DFT results

| Compound | Symmetry | Functional | Remark | Magnetic moment per atom [μ_B/atom] |
|---|---|---|---|---|
| Cr4F11 | C2/c | r²SCAN | - | 0.00 |
| ferrous phosphite | Pnma | HSE | - | 0.00 |
| Au7Cd | P-6m2 | r²SCAN | - | 0.00 |
| Ni4CdSi | P4/mmm | r²SCAN | - | 0.00 |
| BaMgI4 | I-42m | r²SCAN+rVV10 | - | 0.00 |
| HfMn2Ge2 | I4/mmm | r²SCAN | - | 0.98 |
| NaNi3O6 | C2/m | r²SCAN+U | the magnetic order is undecided | 0.10 |
| La2NH3 | P42/mcm | HSEsol | - | 0.00 |
| disodium dichromate | C2/m | r²SCAN | - | 0.00 |
| post-perovskite CaPtO3 | - | GGA-PBE | - | 0.00 |
| KHgP | P-6m2 | r²SCAN | - | 0.00 |
| NaOH·3H2O | Pc | r²SCAN | - | 0.00 |
| Gd2Cr2C3 | C2/m | r²SCAN | the magnetic order is undecided | 0.06 |
| Sm7Rh3 | P63mc | r²SCAN | 4f moments left out; the magnetic order is undecided | 0.05 |
| Pd2PtAu | R-3m | r²SCAN | - | 0.24 |
| BiAlBr6 | C2/m | r²SCAN+D4 | - | 0.00 |
| LiSbF4 | I41/a | r²SCAN+rVV10 | - | 0.00 |
| Sc2TiVC4 | Pmmn | r²SCAN | - | 0.00 |
| As2Se2S | Cmc21 | optB88-vdW | - | 0.00 |
| CsAgCl2 | I4/mcm | r²SCAN+rVV10 | - | 0.00 |
| MgHfIrIn | F-43m | optB86b-vdW | - | 0.00 |
| TiCu2Zn3 | P-3m1 | r²SCAN | - | 0.00 |
| Hg2AlBr4 | P-1 | r²SCAN+rVV10 | - | 0.00 |
| HfIr | Cmcm | r²SCAN | - | 0.00 |